WAs2 [C2/m], (20-1) surface | r2SCAN+rVV10 | surface energy γ: 0.81 J/m^2
rhombohedral rhodium(III) fluoride (011̄2) [R3̄c] | r2SCAN+rVV10 | surface energy γ: 1.23 J/m^2
orthorhombic strontium tin oxide (112) [Pnma] | r2SCAN | surface energy γ: 1.40 J/m^2
cubic SnCuLi₂ (110) [F4̄3m] | r2SCAN | surface energy γ: 0.85 J/m^2